DFT results

Compound  System  Functional  Remark  Result
amorphous HfO2 with 6.7 OH per nm²  reaction HfCl4 → HfCl3* + Cl* at a full inhibitor layer of imidazole (bound by imidazole + OH* → C3H3N2* + H2O; 3.3 per nm²), 1.19 nm² cell, gas at 10 Pa  transition-state theory on r2SCAN+rVV10  not checked against measurements; from a constrained structure, not a true saddle; one patch of a glass that a learned potential made; with estimated vibrations  lg(A/s⁻¹) for the forward reaction of the adsorbed reactant, T = 250 °C 13.0; log10 of the surface reaction rate constant relative to the adsorbed state, k in s⁻¹, T = 250 °C 5.1
bare Cu(110) surface  reaction [C6H5N]H* + Hf(NMe2)4 → [C6H5N]Hf(NMe2)3* + HNMe2 (Hf(NMe2)4 = tetrakis(dimethylamido)hafnium) at a full inhibitor layer of aniline (bound by aniline → C6H6N* + ½ H2; 3.7 per nm²), 1.08 nm² cell  r2SCAN+rVV10  an unconfirmed saddle  Bader charge on the reacting H atom in the transition state 0.48 e; Bader charge on the reacting Hf atom in the transition state 2.47 e
H/O/TiN(111) with a full O layer on the next-layer N sites and an H:O ratio of 1:3, H sitting on O  inhibitor layer of 3-hexyne (bound by hexyne + H* → C6H11*), 1.62 nm² cell, 0.6 molecules per nm²  r2SCAN+rVV10  -  A_vdW/A_surface, with A_vdW the area covered by the molecules' van der Waals spheres 0.21; diameter of the largest opening between the molecules 8.8 Å; mean height of the topmost atoms of the molecules above the surface 5.2 Å
bare W(110) surface  reaction ZrCl4 → ZrCl3* + Cl* at a full inhibitor layer of aniline (bound by aniline → C6H6N* + ½ H2; 2.7 per nm²), 1.48 nm² cell, gas at 10 Pa  transition-state theory on optB88-vdW//r2SCAN+rVV10  not checked against measurements; the product can fall back, so it assumes a further step that takes 1 s; with estimated vibrations  log10 of the site-normalised net rate (s⁻¹) at 150 °C, parallel reactions not considered -1.4; log10 of the site-normalised net rate (s⁻¹) at 250 °C, parallel reactions not considered -3.7; log10 of the site-normalised net rate (s⁻¹) at 350 °C, parallel reactions not considered -5.3